| formula | space group | system | functional | result |
|---|---|---|---|---|
| cubic Ga1 Ir2 Sc1 | Fm-3m | - | HSE | near-Fermi-level density of states (DOS, window half-width ≈ 0.2 eV) 0.068 states/eV per atom |
| tetragonal Hg1 Pd1 Sc4 | P4/mmm | - | GGA-PBEsol | near-Fermi-level density of states (DOS, window half-width ≈ 0.2 eV) 1.482 states/eV per atom; Hill shear modulus 34.86 GPa; modulus of elasticity (Hill average) 91.19 GPa; c11 117.8 GPa; c12 56.29 GPa; c13 65.49 GPa |
| Sc3CPb | Pm-3m | - | AM05 | near-Fermi-level density of states (DOS, window half-width ≈ 0.2 eV) 0.501 states/eV per atom |
| CaScCu2Pb2 | P-3m1 | - | LDA | near-Fermi-level density of states (DOS, window half-width ≈ 0.2 eV) 0.479 states/eV per atom |
| rhombohedral In1 S1 Ti2 | R3m | - | HSE | near-Fermi-level density of states (DOS, window half-width ≈ 0.2 eV) 0.529 states/eV per atom; average electron speed at the Fermi level 3.644 10⁵ m/s |
| La2PSb | P4/mmm | - | r2SCAN+rVV10 | near-Fermi-level density of states (DOS, window half-width ≈ 0.2 eV) 0.061 states/eV per atom |
| cubic Pd1 Sb1 Ti6 | Pm-3 | - | GGA-PBEsol | near-Fermi-level density of states (DOS, window half-width ≈ 0.2 eV) 0.978 states/eV per atom; Hill shear modulus 64.56 GPa; modulus of elasticity (Hill average) 167.5 GPa; c11 237.4 GPa; c12 87.72 GPa; c44 58.48 GPa |
| hexagonal B2 Ga1 | P6/mmm | with the lattice vectors of AlB2 | r²SCAN | near-Fermi-level density of states (DOS, window half-width ≈ 0.2 eV) 0.126 states/eV per atom |
| tetragonal Al1 Ga1 Sc2 | P4/mmm | with the lattice vectors of Sc2ZnGa | rev-vdW-DF2 | near-Fermi-level density of states (DOS, window half-width ≈ 0.2 eV) 0.414 states/eV per atom; average electron speed at the Fermi level 3.797 10⁵ m/s |
| tetragonal C1 Cu2 Ru2 Y1 | P4/mmm | - | LDA | near-Fermi-level density of states (DOS, window half-width ≈ 0.2 eV) 0.700 states/eV per atom |
| monoclinic Hf1 Se2 Te2 Ti1 | P2/m | under uniaxial strain of +1% in the [010] direction | optB88-vdW | near-Fermi-level density of states (DOS, window half-width ≈ 0.2 eV) 0.284 states/eV per atom; strain energy Es 0.552 meV per atom; uniaxial tensile stress (negative in compression) 0.612 GPa |
| SrCdO2 | P4/mmm | on the lattice of SrCuO2 | HSE | near-Fermi-level density of states (DOS, window half-width ≈ 0.2 eV) 0.117 states/eV per atom |